Simulation summary

Cu$_2$Ni$_5$V (I4/mmm), under biaxial strain of -1.2% in the (001) plane
functional: MACE-MPA-0 (machine-learned potential)
energy relative to the unstrained cell: 2.818 meV/atom
mean in-plane stress, positive in tension: -3.397 GPa